First-principles data

FePt5 [Cmmm, No. 65], spins antiparallel between neighbouring (010) planes | N12 | net spin moment 0.00 μB/atom
Mg2Ge5ZnO8 [P4mm, No. 99] | rev-vdW-DF2 | atomic volume 14.2 Å³ per atom
Pd5Al3 [Cmmm, No. 65] | PBEsol | E_f -0.86 eV per atom
Zr6GeSb2 [P-62c, No. 190] | r2SCAN | atomic volume 22.1 Å³ per atom